F on O's site in amorphous InGaZnO4, at an O site originally bonded to Zn at 1.97 Å, Ga at 2.01 Å, In at 2.11 Å, In at 2.54 Å by HSE06 (remark: a learned potential made the glass; not checked against measurements; one site in one model; includes a lasting rearrangement of the glass; a lower form of another sort isn't counted) -> transition level below conduction band (+1/-1) -0.80 eV